First-principles data

Within HISS, N on O's site next to interstitial F in alpha-quartz SiO2 (P3221) (net spin 1 μB at charge +1 and 0 μB at charge 0) (remark: such values missed their lab check) is found to have a vertical emission energy if radiative (electron capture at charge +1) of 4.95 eV, a vertical photoionization energy (electron release from charge 0) of 8.23 eV, a vertical emission energy if radiative (hole capture at charge 0) of 0.74 eV and a vertical photoionization energy (hole release from charge +1) of 4.02 eV.

Substitutional indium on the tin site (In_Sn) in rutile tin dioxide (No. 136) (net spin 1 μB at charge 0 and 0 μB at charge -1) was studied in DFT-HSE06 (remark: such energies were too low in their lab check), where its vertical emission energy if radiative (electron capture at charge 0) equals 1.06 eV and its vertical photoionization energy (hole release from charge 0) equals 1.80 eV.

Within DFT-r2SCAN, substitutional carbon on the oxygen site (C_O) in cubic indium oxide (net spin 1 μB at charge +5 and 0 μB at charge +4, in a metastable form at charge +4) (remark: it has rearranged away from the named sites; one charge is never the lowest (negative U); the same atoms are lower as another defect; an unsure charge correction; the host also self-traps holes; such energies were too low in their lab check) is found to have a vertical emission energy if radiative (hole capture at charge +4) of 0.06 eV.

Within DD-r2SCAN, an oxygen vacancy defect paired with substitutional nitrogen on the oxygen site (v_O–N_O) in m-hafnium oxide (on the O site with 3 Hf neighbours at a mean 2.08 Å and the O site with 3 Hf neighbours at a mean 2.08 Å, net spin 1 μB at charge +2 and 0 μB at charge +1, in a metastable form at charge +1) (remark: one charge is never the lowest (negative U); the host also self-traps holes; such values missed their lab check) is found to have a vertical emission energy if radiative (hole capture at charge +1) of 1.16 eV and a vertical photoionization energy (hole release from charge +2) of 3.66 eV.

Within HISS, substitutional chromium on the titanium site (Cr_Ti) in anatase titanium dioxide (net spin 2 μB at charge 0 and 3 μB at charge -1) (remark: the host also self-traps holes; such values missed their lab check) is found to have a vertical emission energy if radiative (hole capture at charge -1) of 0.84 eV and a vertical photoionization energy (hole release from charge 0) of 3.26 eV.

Substitutional hafnium on the aluminum site (Hf_Al) in theta-alumina (on the Al site with 6 O neighbours at a mean 1.93 Å, net spin 0 μB at charge +1 and 1 μB at charge 0) was studied in DD-r2SCAN (remark: such values missed their lab check), where its vertical emission energy if radiative (electron capture at charge +1) equals 0.44 eV, its vertical photoionization energy (electron release from charge 0) equals 3.51 eV, its vertical emission energy if radiative (hole capture at charge 0) equals 5.14 eV and its vertical photoionization energy (hole release from charge +1) equals 8.21 eV.

Rh on Hf's site in HfZrO4 (Pc) (net spin 1 μB at charge -4 and 0 μB at charge -5, in a metastable form at charge -4) was studied in DD-r2SCAN (remark: it has rearranged away from the named sites; one charge is never the lowest (negative U); the host also self-traps holes; such values missed their lab check), where its vertical emission energy if radiative (hole capture at charge -5) equals 3.86 eV.

As on O's site in monoclinic ZrO2 (P21/c) (on the O site with 4 Zr neighbours at a mean 2.21 Å, net spin 0 μB at charge +3 and 1 μB at charge +2, in a metastable form at charge +2) was studied in DD-r2SCAN (remark: it has rearranged away from the named sites; one charge is never the lowest (negative U); the host also self-traps holes; such values missed their lab check), where its vertical emission energy if radiative (hole capture at charge +2) equals 3.85 eV.

Within DFT-HSE06, an aluminum vacancy defect paired with substitutional magnesium on the aluminum site (v_Al–Mg_Al) in 2H-aluminum nitride (net spin 2 μB at charge 0 and 3 μB at charge -1) (remark: the spin is unsure; may be a broken-symmetry spin state; such energies were too low in their lab check) is found to have a vertical emission energy if radiative (electron capture at charge 0) of 3.62 eV, a vertical photoionization energy (electron release from charge -1) of 4.54 eV, a vertical emission energy if radiative (hole capture at charge -1) of 1.06 eV and a vertical photoionization energy (hole release from charge 0) of 1.98 eV.

Within DD-r2SCAN, substitutional cadmium on the gallium site (Cd_Ga) in β-gallium oxide (No. 12) (on the Ga site with 6 O neighbours at a mean 2.00 Å, net spin 1 μB at charge 0 and 0 μB at charge -1) (remark: the host also self-traps holes; such values missed their lab check) is found to have a vertical emission energy if radiative (hole capture at charge -1) of 0.72 eV and a vertical photoionization energy (hole release from charge 0) of 2.84 eV.

Within HISS, an interstitial fluorine atom paired with substitutional hafnium on the indium site (F_i–Hf_In) in IGZO (InGaZnO4) (No. 10) (with its cations ordered, on the In site with 6 O neighbours at a mean 2.19 Å, net spin 1 μB at charge +1 and 0 μB at charge 0, in a metastable form at charge 0) (remark: such values missed their lab check) is found to have a vertical emission energy if radiative (electron capture at charge +1) of 0.35 eV, a vertical photoionization energy (electron release from charge 0) of 3.81 eV, a vertical emission energy if radiative (hole capture at charge 0) of 0.23 eV and a vertical photoionization energy (hole release from charge +1) of 3.69 eV.

Tellurium on a lattice site paired with tin on a lattice site (Te_Si–Sn_Si) in diamond cubic silicon (net spin 1 μB at charge +1 and 0 μB at charge 0) was studied in DFT-HSE06 (remark: depends on the cell's size; such energies were too low in their lab check), where its vertical emission energy if radiative (electron capture at charge +1) equals 0.10 eV, its vertical photoionization energy (electron release from charge 0) equals 0.13 eV, its vertical emission energy if radiative (hole capture at charge 0) equals 1.01 eV and its vertical photoionization energy (hole release from charge +1) equals 1.04 eV.

Within DFT-r2SCAN, Al on Si's site next to interstitial H in beta-Si3N4 (P63/m) (net spin 1 μB at charge -1 and 0 μB at charge -2) (remark: one charge is never the lowest (negative U); it has rearranged away from the named sites; the pair isn't bound at some charges; such energies were too low in their lab check) is found to have a vertical emission energy if radiative (electron capture at charge -1) of 0.69 eV, a vertical photoionization energy (electron release from charge -2) of 4.27 eV, a vertical emission energy if radiative (hole capture at charge -2) of 0.71 eV and a vertical photoionization energy (hole release from charge -1) of 4.30 eV.

Substitutional cobalt on the silicon site (Co_Si) in 3C-silicon carbide (No. 216) (net spin 3 μB at charge 0 and 4 μB at charge -1, in a metastable form at charge 0) was studied in DFT-HSE06 (remark: the spin is unsure; such energies were too low in their lab check), where its vertical emission energy if radiative (electron capture at charge 0) equals 1.00 eV, its vertical photoionization energy (electron release from charge -1) equals 1.56 eV, its vertical emission energy if radiative (hole capture at charge -1) equals 0.67 eV and its vertical photoionization energy (hole release from charge 0) equals 1.23 eV.

Within DFT-r2SCAN, a vacancy of Al in rhombohedral LaAlO3 (R-3c) (net spin 1 μB at charge -2 and 0 μB at charge -3) (remark: one charge is never the lowest (negative U); such energies were too low in their lab check) is found to have a vertical emission energy if radiative (electron capture at charge -2) of 3.61 eV and a vertical photoionization energy (hole release from charge -2) of 0.78 eV.

Within DFT-HSE06, substitutional beryllium on the gallium site paired with substitutional aluminum on the gallium site (Be_Ga–Al_Ga) in hexagonal gallium nitride (net spin 1 μB at charge 0 and 0 μB at charge -1) (remark: such energies were too low in their lab check) is found to have a vertical emission energy if radiative (electron capture at charge 0) of 1.59 eV and a vertical photoionization energy (hole release from charge 0) of 1.62 eV.

Substitutional gold on the silicon site (Au_Si) in zincblende SiGe (No. 216) (an ordered alloy, net spin 1 μB at charge 0 and 0 μB at charge -1) was studied in DFT-r2SCAN (remark: the spin is unsure; such energies were too low in their lab check), where its vertical emission energy if radiative (electron capture at charge 0) equals 0.34 eV, its vertical photoionization energy (electron release from charge -1) equals 0.46 eV, its vertical emission energy if radiative (hole capture at charge -1) equals 0.31 eV and its vertical photoionization energy (hole release from charge 0) equals 0.43 eV.